Computed values

Task: estimate the LDA result for Sn4S3Se5 in Cm (+2% biaxial strain in the (100) plane) (remark: doubtful: the gap is so narrow that the bands may be inverted).
Answer: average electron effective mass 0.23 m₀

Task: estimate the r²SCAN+rVV10 result for Ga$_{5}$AlP$_{5}$As in Cm, #8 (at p = 1 GPa) (remark: doubtful).
Answer: average electron effective mass 0.26 m₀

Q: What does rev-vdW-DF2 give for In$_{3}$Ga$_{3}$S$_{2}$Se$_{4}$ in Cm, #8 (-1% uniaxial strain parallel to [100])?
A: The average electron effective mass is 0.10 m₀.

Q: What does BLYP give for Sr$_{2}$HfZrO$_{6}$ in P4/mmm, #123 (at p = 5 GPa)?
A: The average electron effective mass is 0.53 m₀.

Task: estimate the LDA result for MgCdZn$_{4}$O$_{6}$ in P3m1, #156 (remark: doubtful: the gap is so narrow that the bands may be inverted).
Answer: average electron effective mass 0.13 m₀

Task: estimate the TASK result for ScGaInAlO6 in Cm (+1.6% uniaxial strain along [010]).
Answer: average electron effective mass 0.41 m₀

Task: estimate the r2SCAN result for AgLiTa$_{2}$O$_{6}$ in Cmmm, #65 (constrained to the NaLiTa$_{2}$O$_{6}$ lattice).
Answer: average electron effective mass 0.44 m₀

Task: estimate the PBE result for inverse spinel Zn$_{2}$SnO$_{4}$ in Imma, #74.
Answer: average electron effective mass 0.20 m₀
Measurements on Zn2SnO4 (Fd-3m) find an electron mass of 0.23 m_e.

Q: What does PBE give for Sn$_{3}$SiO$_{8}$ in Immm, #71?
A: The average electron effective mass is 0.22 m₀.

Task: estimate the LDA result for Y$_{2}$Ga$_{2}$AlInN$_{6}$ in P1, #1 (+1.5% strain along the [001] axis, no transverse cell relaxation).
Answer: average electron effective mass 0.37 m₀

Task: estimate the PBEsol result for Ge$_{2}$SiN$_{4}$ in Cc, #9 (-3% strain along the [010] axis, no transverse cell relaxation).
Answer: average electron effective mass 0.33 m₀

Q: What does PBE give for KMgSb in P4/nmm, #129 (under biaxial strain of -3% in the (110) plane)?
A: The average electron effective mass is 0.28 m₀.